Calculated properties

Compound; System; Theory; Remark; Result
hydroxylated m-HfO2(-111) with terminal and bridging OH coverages of 2.3 and 2.3 nm⁻²; "surface Hf atom (bonded to 7 O; 2.2 Å below the surface's top heavy atom; one of 3 alike)"; PBEsol ΔSCF on r²SCAN+rVV10 geometries; "its lab check passed, but had no case like this; less sure for a transition metal in a compound"; ΔBE(Hf 4f7/2) vs. the substrate peak 0.25 eV
SiO2(101) (α-cristobalite, OSiMe3: 2.4 nm⁻², OH: 2.4 nm⁻²); "Hf atom (in Cl3Hf; bonded to 3 Cl, and to O of the surface) of the adsorbed product of the step O-H* + HfCl4 → O-HfCl3* + HCl, at a coverage of 0.61/nm²"; r²SCAN ΔSCF on r²SCAN+rVV10 geometries; "not checked against measurements; one of several forms of this termination; the product may have lower forms; less sure for a transition metal in a compound"; "Hf 4f7/2 binding energy shift relative to Hf bonded to 4 Cl in gas-phase HfCl4 -1.51 eV; initial-state component of the Hf 4f7/2 binding energy shift with respect to Hf coordinated by 4 Cl atoms in gaseous HfCl4 -0.72 eV; final-state effect on the Hf 4f7/2 core-electron binding energy shift from Hf bonded to 4 Cl in gaseous HfCl4 -0.79 eV"
fully oxygen-covered TiN(111), with the O adatoms extending the N sublattice and a third of them carrying H; Hf atom (bonded to 4 F, and to O of the surface) of intact adsorbed HfF4, at a coverage of 1.08/nm²; r²SCAN ΔSCF on r²SCAN+rVV10 geometries; "not checked against measurements; an idealized termination; less sure for a transition metal in a compound"; "Hf 4f7/2 chemical shift from hafnium bonded to 4 F in the free HfF4 molecule, vacuum-referenced by adding the adsorbate-free surface's work function -4.15 eV; hafnium 4f7/2 chemical shift (initial-state part, relative to hafnium bonded to 4 F in HfF4 vapour, after adding the work function of the surface without adsorbates) -1.26 eV; core-hole relaxation component of the hafnium 4f7/2 binding energy shift relative to Hf bonded to 4 F in an isolated HfF4 molecule, vacuum-aligned by adding the work function of the adsorbate-free slab -2.89 eV"
Cl–Si(100)(2×1) with one Si–Cl bond per dimer atom; Hf atom (bonded to 4 F, and to 2 Cl of the surface) of intact adsorbed HfF4, at a coverage of 0.85/nm²; PBEsol ΔSCF on r²SCAN+rVV10 geometries; "not checked against measurements; at best metastable, as a reacted form is lower; less sure, as electrons probably drifted into a level that the hole pulls down; less sure for a transition metal in a compound"; Hf 4f7/2 binding energy shift relative to Hf bonded to 4 F in gas-phase HfF4 -2.34 eV
bare α-Al2O3(0001); "Hf atom (in Cl3Hf; bonded to 3 Cl, and to 3 O of the surface) of the adsorbed product of the step HfCl4 → HfCl3* + Cl*, coverage 0.73 per nm²"; HSE06 ΔSCF on r²SCAN+rVV10 geometries; "not checked against measurements; the product may have lower forms; less sure for a transition metal in a compound"; Hf 4f7/2 binding energy shift relative to Hf bonded to 4 Cl in gas-phase HfCl4 -1.84 eV
clean Ru(0001) surface; Hf atom (bonded to 4 N, and to 2 Ru of the surface) of intact adsorbed Hf(NEtMe)4, at a coverage of 0.63/nm²; PBEsol ΔSCF on r²SCAN+rVV10 geometries; "not checked against measurements; less sure for a transition metal in a compound"; core-level Hf 4f7/2 binding-energy shift (relative to Hf bonded to 4 N in gaseous Hf(NEtMe)4, after adding the adsorbate-free surface's work function) 0.28 eV
bare Rh(111); "Hf atom (in C6H18HfN3; bonded to 3 N, and to 3 Rh of the surface) of the adsorbed product of the step Hf(NMe2)4 → Hf(NMe2)3* + NMe2*, coverage 1.01 per nm²"; r²SCAN ΔSCF on r²SCAN+rVV10 geometries; "not checked against measurements; the product may have lower forms; less sure for a transition metal in a compound"; "core-level Hf 4f7/2 binding-energy shift (relative to Hf bonded to 4 N in gaseous Hf(NMe2)4, after adding the adsorbate-free surface's work function) -0.08 eV; initial-state part of the Hf 4f7/2 shift (relative to Hf bonded to 4 N in gaseous Hf(NMe2)4, after adding the adsorbate-free surface's work function) 2.29 eV; final-state (screening) part of the Hf 4f7/2 shift (relative to Hf bonded to 4 N in gaseous Hf(NMe2)4, after adding the adsorbate-free surface's work function) -2.37 eV"
H–Ge(100)(2×1) with one Ge–H bond per dimer atom; "Hf atom (in C6H18HfN3; bonded to 3 N, and to Ge of the surface) of the adsorbed product of the step Ge-H* + Hf(NMe2)4 → Ge-Hf(NMe2)3* + HNMe2, at a coverage of 0.78/nm²"; HSE06 ΔSCF on r²SCAN+rVV10 geometries; "not checked against measurements; the product may have lower forms; less sure, as electrons probably drifted into a level that the hole pulls down; less sure for a transition metal in a compound"; Hf 4f7/2 BE shift vs. Hf coordinated by 4 N in a free TDMAH molecule -0.22 eV
bare (0001) face of beta-Si3N4; Hf atom (bonded to 9 N of the surface) of the adsorbed product of the step HfCl3* → HfCl2* + Cl* (earlier: HfCl4 dissociates at its bond to Cl), at a coverage of 0.67/nm²; r²SCAN ΔSCF on r²SCAN+rVV10 geometries; "not checked against measurements; the surface is metastable, as it has a lower form; the product may have lower forms; less sure, as electrons probably drifted into a level that the hole pulls down; less sure for a transition metal in a compound"; "Hf 4f7/2 binding energy shift relative to Hf bonded to 4 Cl in gas-phase HfCl4 -2.09 eV; final-state effect on the Hf 4f7/2 core-electron binding energy shift from Hf bonded to 4 Cl in gaseous HfCl4 -1.86 eV"